First-principles data

RuRh3 (space group I4/mmm), (100)-oriented surface, film 9.4 angstroms in thickness
functional: vdW-DF3-opt2
remark: doubtful
density of states within about 0.2 eV of the Fermi level: 1.328 states/eV per atom

Ca3Zn2Ge4 (space group C2/m)
functional: vdW-DF3-opt1
density of states within about 0.2 eV of the Fermi level: 0.209 states/eV per atom

MgLaPd2 (space group R-3m)
functional: DFT-HSE06
density of states within about 0.2 eV of the Fermi level: 0.378 states/eV per atom
mean Fermi velocity: 6.304 10⁵ m/s

IrCu (space group P4/nmm)
functional: TASK
density of states within about 0.2 eV of the Fermi level: 0.610 states/eV per atom
mean Fermi velocity: 3.825 10⁵ m/s

Pd3Al (space group I4/mcm), (101)-oriented surface, film 4.4 angstroms in thickness
functional: DFT-r2SCAN
density of states within about 0.2 eV of the Fermi level: 0.491 states/eV per atom

ZrAu2Al (space group Fm-3m), (110)-oriented surface, film 9.3 angstroms in thickness
functional: DFT-HSE06
density of states within about 0.2 eV of the Fermi level: 0.490 states/eV per atom

VPd, film with its surfaces parallel to the (001) planes, ≈12 Å thick, Pd → Co substitution at the outermost Pd sites
functional: DFT-PBEsol
density of states within about 0.2 eV of the Fermi level: 1.243 states/eV per atom

TiCo2P2 (space group P-3m1)
functional: DFT-HSE06
density of states within about 0.2 eV of the Fermi level: 0.344 states/eV per atom

AgCuZn2 (space group R-3m)
functional: DFT-r2SCAN
density of states within about 0.2 eV of the Fermi level: 0.255 states/eV per atom
mean Fermi velocity: 11.73 10⁵ m/s

Y3IrAu2In3 (space group P-62m), (10-10)-oriented surface, film 13.2 angstroms in thickness
functional: DFT-r2SCAN
density of states within about 0.2 eV of the Fermi level: 0.730 states/eV per atom

Sc2Co2Zn, film with its surfaces parallel to the (100) planes, approximately 10 Å thick, indexed in the ordered unit cell, with Mn on the outermost Co sites
functional: DFT-PBEsol
density of states within about 0.2 eV of the Fermi level: 0.997 states/eV per atom
spin polarisation near the Fermi level: -29.68 %
largest spin moment on one atom: 2.870 μB

Sn5BiSe6 (space group C2/m), (010) surface, 18.6 Å film
functional: HLE17
density of states within about 0.2 eV of the Fermi level: 0.312 states/eV per atom

Mn3Cu4Ge2, film with its surfaces parallel to the (10-10) planes, slab thickness of about 12 Å, surface indexed in the ordered cell
functional: DFT-HSE06
density of states within about 0.2 eV of the Fermi level: 0.304 states/eV per atom
spin polarisation near the Fermi level: -16.84 %
largest spin moment on one atom: 4.198 μB

Ru2CoNi3 (space group P3m1), (11-20)-oriented surface, film 3.9 angstroms in thickness
functional: PBEsol+SOC
density of states within about 0.2 eV of the Fermi level: 1.603 states/eV per atom
largest spin moment on one atom: 1.779 μB
largest orbital moment on one atom, in size: 0.087 μB

MnNi3Ga, film with its surfaces parallel to the (110) planes, slab thickness of about 8 Å, surface indexed in the ordered cell
functional: DFT-HSE06
density of states within about 0.2 eV of the Fermi level: 0.300 states/eV per atom
spin polarisation near the Fermi level: -9.12 %
largest spin moment on one atom: 4.137 μB

Ni3Ge2 (space group R-3m)
functional: vdW-DF-cx
density of states within about 0.2 eV of the Fermi level: 0.579 states/eV per atom